Computed values

Y4AsBi2Sb in Cmmm was studied in r²SCAN, where its density of states within about 0.4 eV of the Fermi energy equals 0.123 states/eV per atom, its highest Γ-point phonon frequency of the simulation cell equals 193.2 1/cm and its energy relative to the composition-weighted average of Y4AsSb3 and Y4AsBi3 in their Cmmm forms equals 10.38 meV atom⁻¹. Within PET-OMat-S (machine-learned potential), the Co-Sn-Pb compound Co2Sn3Pb in Fmm2 (at 4 GPa) (remark: without LO-TO splitting) is found to have a highest optical phonon frequency at Γ of 220 1/cm. BaAcO2I in I4mm was studied in PBEsol, where its static εr equals 13.1. Al5In2P3As4 in R3m (-4.5% uniaxial strain along [0001]) was studied in PBEsol (remark: without LO-TO splitting), where its highest optical phonon frequency at Γ equals 464 1/cm. the Pd-Ga compound PdGa2 in Fm-3m was studied in r2SCAN+SOC, where its formation energy per atom equals -0.44 eV/atom. the Rh-Cu-In compound RhCu2In in Cmmm was studied in PBEsol, where its volume equals 14.0 Å^3/atom. RuAu3 in Pm-3m was studied in HISS+SOC (remark: doubtful), where its density of states within about 0.2 eV of the Fermi energy equals 0.914 states/eV per atom. K2WO2F4 in C2/m was studied in r2SCAN+D3(BJ), where its formation energy per atom equals -2.77 eV/atom. Within PBEsol, Cs2SCl6 in Fm-3m is found to have a second-order elastic constant C44 of 7.70 GPa, a Hill-averaged Poisson ratio of 0.266, a polycrystalline P-wave velocity of 2.528 km s⁻¹, a polycrystalline shear wave velocity of 1.428 km s⁻¹ and a Debye characteristic temperature from elastic data of 153.7 K. In3ZnAsSe4 in P1 was studied in r2SCAN+D4, where its computed band-gap energy equals 1.28 eV. Within PBEsol, TaNbMoP3 in R3 is found to have a formation energy per atom of -0.95 eV/atom. Within HSE12s, AlB2-type ZrB2 is found to have a density of states within about 0.4 eV of the Fermi energy of 0.083 states/eV per atom. Within r²SCAN, YPdHgGe2 in F222 is found to have a volume of 19.7 Å^3/atom. Within r²SCAN, the Ti-Mo-Pd compound Ti2MoPd in Fm-3m is found to have a density of states within about 0.2 eV of the Fermi energy of 0.408 states/eV per atom, an average electron speed at the Fermi level of 3.821 10⁵ m/s, a G_VRH of 79.58 GPa, a Hill-averaged Young's modulus of 208.7 GPa, a second-order elastic constant C11 of 323.0 GPa and a second-order elastic constant C12 of 115.3 GPa. Within mBEEF, ScCdAsSe in R3m (on the lattice of CdYAsSe) is found to have a computed band-gap energy of 2.00 eV. Within PBEsol, the yttrium scandium aluminum nitride YSc3Al2N6 in P2/m (remark: doubtful: the gap is so narrow that the bands may be inverted) is found to have a me* of 0.18 m₀. the hafnium titanium gallium antimonide HfTi3Ga4Sb4 in I4mm was studied in vdW-DF-cx, where its density of states within about 0.4 eV of the Fermi energy equals 0.782 states/eV per atom. the tantalum niobium tin sulfide Ta2NbSnS8 in Pmm2 was studied in r2SCAN+rVV10, where its density of states within about 0.4 eV of the Fermi energy equals 0.456 states/eV per atom. Mo6B3C in Amm2 was studied in vdW-DF, where its density of states within about 0.2 eV of the Fermi energy equals 0.565 states/eV per atom. Within HSE06, WRb2OCl5 in I4mm (+0.75% uniaxial strain along [001]) is found to have a volume of 28.4 Å^3/atom. the scandium platinum bismuth antimonide Sc4Pt4Bi3Sb in P-43m was studied in r²SCAN, where its G_VRH equals 50.21 GPa, its Hill-averaged Young's modulus equals 131.1 GPa, its highest Γ-point phonon frequency of the simulation cell equals 238.4 1/cm, its energy relative to the composition-weighted average of ScPtSb and ScPtBi in their F-43m forms equals 1.103 meV atom⁻¹, its Hill-averaged Poisson ratio equals 0.306 and its polycrystalline P-wave velocity equals 4.129 km s⁻¹. Within HSE06, ordered Ga0.5Al0.5N in P4/mmm (at 6 GPa) is found to have a volume of 8.6 Å^3/atom. Within PBEsol, orthorhombic perovskite InYO3 (at 1.5 GPa) is found to have a lowest zone-centre optic mode frequency (negative when imaginary) of 11.44 1/cm, a mean high-frequency relative permittivity of 4.652 and an orientationally averaged refractive index in the long-wavelength limit of 2.157. Within HSE06, the calcium indium iodide CaInI3 in Cmcm is found to have a computed smallest valence-to-conduction band gap at the same k-point of 3.798 eV.